{"formula": "Si(110) with an overlayer of Pt", "experiment": "Pt on Si: Schottky barrier for electrons = 0.87 eV (n-type, approximate)", "xc": "PBE", "n-type SBH [eV]": 0.703, "common logarithm of the midgap density of states (DOS) [per eV and cm²]": 14.72, "separation work [J/m2]": 5.77}
{"formula": "Ti on 2-plane MgS on GaAs(110)", "xc": "r2SCAN", "n-type SBH [eV]": 1.06}
{"formula": "Al contact to H-passivated Si(110)", "xc": "LDA", "n-type SBH [eV]": 0.441, "common logarithm of the midgap density of states (DOS) [per eV and cm²]": 14.17, "separation work [J/m2]": 0.376}
{"formula": "contact with 3 atomic layers of ZnSe sandwiched between La and InP(110)", "xc": "LDA", "n-type SBH [eV]": 0.559, "separation work [J/m2]": 1.06}